compound; space group; case; functional; remark; result
Sc₄Ru₃Pd; P4/mmm; -; GAM; -; volume 17.2 Å^3/atom
CSe₂; P4₂/mnm; -; rVV10; doubtful; effective mass of electrons 0.82 m0
Rb2Pt3S4; Fmmm; -3% biaxial strain in the (001) plane; MACE-MPA-0 (machine-learned potential); doubtful: it relaxed to a cell whose proportions differ from the given one's by over 8%; "elastic strain energy 14.29 meV atom⁻¹; average in-plane stress (tensile positive) -3.120 GPa"
Cu₂Al₂SiGeSe₈; C2; -; SevenNet-0+D3(BJ) (machine-learned potential); -; volume 22.7 Å^3/atom
Ag3TaSSe3; R3m; +1% biaxial strain in the (11-20) plane; r2SCAN; -; calculated band gap Eg 1.85 eV
BaZn₂O₃; Immm; -; WC; -; hole effective mass (harmonic mean over directions) 0.873 m0
V₁₂PbAs₃; Fm-3; -; vdW-DF3-opt2; -; volume 13.6 Å^3/atom
Hf₅ZrS₃; R3; -; r2SCAN; -; "single-crystal elastic constant C33 217.8 GPa; single-crystal elastic constant C44 97.10 GPa; Poisson's ratio from the Hill-averaged bulk and shear moduli 0.295; isotropic aggregate VP 4.671 km/s; transverse acoustic velocity vT in polycrystalline form 2.518 km/s; Debye temperature ΘD from the average sound velocity 311.1 K"